DFT results

one-shot HSE06 on r²SCAN+rVV10 orbitals and geometries run on a free-standing (001) film of 6 cation layers cut from anatase (I41/amd) TiO2, 2×2 cell, with 1 × (3 O replaced by 2 N) on each face per 57 Å² cell (remark: not checked against measurements; these methods wrongly put other TiO2 phases below rutile) finished: energy relative to the bulk rutile (P42/mnm) phase and free NH3 and H2O at 0 K = 583.5 meV per cation, bulk energy of the corresponding polymorph with respect to rutile (P42/mnm) = -90.5 meV per cation